Computed values

When Ga4SiO8 in C2/m is calculated with PBEsol, the hole eff. mass (directional harmonic avg.) is 3.382 m0.
When CdZnSc4O8 in F-43m is calculated with PBEsol, the hole eff. mass (directional harmonic avg.) is 0.910 m0, the Hill-averaged shear modulus GH is 64.22 GPa, the Hill-averaged Young's modulus is 169.5 GPa, the elastic stiffness c11 is 218.9 GPa and the elastic stiffness c12 is 125.4 GPa.
When ordered InSe0.5S0.5 in P6_3mc is calculated with PBE+D3(BJ), the hole eff. mass (directional harmonic avg.) is 0.203 m0, the Hill-averaged shear modulus GH is 14.82 GPa, the Hill-averaged Young's modulus is 37.83 GPa, the elastic stiffness c11 is 67.60 GPa and the elastic stiffness c12 is 22.14 GPa.
We ran r²SCAN on Sn2ZrSiO6 in Amm2 and found that its hole eff. mass (directional harmonic avg.) is 0.480 m0.
When ordered Sn0.25Si0.75O2 in P3m1 is calculated with PBE, the hole eff. mass (directional harmonic avg.) is 2.176 m0.
We ran PW91 on AlBN2 in Cm ((001) biaxial strain, ε = -0.5%) (remark: doubtful) and found that its hole eff. mass (directional harmonic avg.) is 0.950 m0.
We ran LAK on YAlN2 in P4/mmm and found that its hole eff. mass (directional harmonic avg.) is 0.296 m0.
We ran PBEsol on Ga2AlN3 in Cm (under biaxial strain of +1.5% in the (001) plane, other dimensions fixed) and found that its hole eff. mass (directional harmonic avg.) is 0.494 m0, its E_strain is 6.666 meV per atom and its average in-plane stress (σxx + σyy)/2 (tensile > 0) is 6.423 GPa.
When Mg2ZnO3 in C2/m is calculated with PBE, the hole eff. mass (directional harmonic avg.) is 1.944 m0.
When SnSi2O6 in C222 (+3% biaxial strain in the (100) plane) is calculated with PW91 (remark: doubtful), the hole eff. mass (directional harmonic avg.) is 2.189 m0.
When chalcopyrite-type LiPN2 ((001) biaxial strain, ε = -1.5%) is calculated with PBE, the hole eff. mass (directional harmonic avg.) is 1.387 m0, the E_strain is 2.196 meV per atom and the average in-plane stress (σxx + σyy)/2 (tensile > 0) is -2.422 GPa.
When alpha-caustic soda (shear strain of +1.8% between the [100] and [010] directions) is calculated with PBE (remark: doubtful), the hole eff. mass (directional harmonic avg.) is 1.442 m0.
We ran PBE on magnesium dichloride in P4_2/mnm and found that its hole eff. mass (directional harmonic avg.) is 1.579 m0.
We ran PBE+D3(BJ) on silicon dioxide in P6_222 ((11-20) biaxial strain, ε = -2%) (remark: doubtful) and found that its hole eff. mass (directional harmonic avg.) is 2.389 m0.
We ran LDA on ZrGeO4 in I-4m2 (remark: doubtful) and found that its hole eff. mass (directional harmonic avg.) is 5.529 m0.
When GeSi5N8 in I-4 is calculated with r2SCAN+D3(BJ)-ATM (remark: doubtful), the hole eff. mass (directional harmonic avg.) is 1.406 m0.